| compound | symmetry | system | theory | remark | result |
|---|---|---|---|---|---|
| baddeleyite-type HfO2 | - | vacancy on the Hf sublattice (V_Hf), spin magnetic moments of 1 and 0 μB in charge states +1 and 0, respectively | r2SCAN + one-dimensional multiphonon theory with HSE06 coupling | the same atoms are lower as another defect; the host also self-traps holes; from an extrapolated curve; such values missed their lab check badly, and real capture can be far faster | direct multiphonon hole capture cross-section at 300 K, charge state 0 2.8e-17 cm² |
| diamond cubic Si | Fd-3m | W on Si's site, net spin 2 μB at charge 0 and 1 μB at charge -1 | DD-r2SCAN + one-dimensional multiphonon theory with HSE06 coupling | such values missed their lab check badly, and real capture can be far faster | direct non-radiative multiphonon capture cross-section for electrons at 300 K, defect initially in charge state 0 3.6e-15 cm² |
| 4H-SiC | - | Mn on the Si site (Mn_Si), h configuration on the Si sublattice, M(q = -1) = 4 μ_B, M(q = -2) = 5 μ_B | DD-r2SCAN + one-dimensional multiphonon theory with HSE06 coupling | such values missed their lab check badly, and real capture can be far faster | direct non-radiative multiphonon capture cross-section for electrons at 300 K, defect initially in charge state -1 1.7e-20 cm² |
| beta-Si3N4 | - | nitrogen–silicon divacancy (V_N–V_Si), N site type: 3 × Si at mean 1.73 Å, spin polarization 2 μB at q = +1 and 1 μB at q = 0 | HSE06 + one-dimensional multiphonon theory | from an extrapolated curve; such values missed their lab check badly, and real capture can be far faster | direct multiphonon hole capture cross-section at 300 K, charge state 0 6.5e-15 cm²; direct multiphonon hole capture cross-section at 150 K, charge state 0 8.7e-15 cm²; direct multiphonon hole capture cross-section at 450 K, charge state 0 5.7e-15 cm²; hole trapping coefficient at 300 K via direct multiphonon emission, trap charge state 0 prior to capture 7.5e-08 cm³/s; activation energy of the hole capture cross section near 300 K for charge state 0 -0.01 eV |
| GaN | - | Co on the Ga site (Co_Ga), spin magnetic moments of 5 and 4 μB in charge states +1 and 0, respectively | DD-r2SCAN + one-dimensional multiphonon theory with HSE06 coupling | such values missed their lab check badly, and real capture can be far faster | direct multiphonon hole capture cross-section at 300 K, charge state 0 6.5e-17 cm² |